Calculated properties

r2SCAN on HSE06 geometries predicts that a complex of substitutional Sc on the Ga site and a N-site vacancy in wurtzite gallium(III) nitride (P63mc) (charge +2, spin 1/2, about Cs symmetry, nucleus: Ga with 4 N at 1.93 to 2.00 Å, 5.52 Å from the atom with the most spin, mean of 2 alike) has a ⁶⁹Ga quadrupolar coupling constant CQ of 15.0 MHz and a net unpaired spin inside the atomic Voronoi polyhedron of 0.005 electrons.

HSE predicts that a complex of substitutional C on the O site and substitutional Zn on the Ga site in β-gallia (charge 0, spin 1/2, on the Ga site with 4 O at a mean 1.84 Å and the O site with 3 Ga at a mean 1.87 Å, about C1 symmetry, nucleus: Ga with 4 O at 1.80 to 2.00 Å, 2.8 Å from the atom with the most spin) has a ⁶⁹Ga quadrupolar coupling constant CQ of 49.9 MHz, a quadrupolar asymmetry parameter ηQ of 0.49, a net unpaired spin inside the atomic Voronoi polyhedron of 0.012 electrons, a net s-electron spin within the atom's projector augmented-wave sphere of 0.004 electrons, a local p-channel spin population (PAW-sphere projection) of 0.009 electrons and a d-orbital spin population in the atom's PAW sphere of 0.001 electrons.